ScZr2NbAu2 in P4/mmm by r²SCAN -> net magnetic moment μ 0.00 μ_B/atom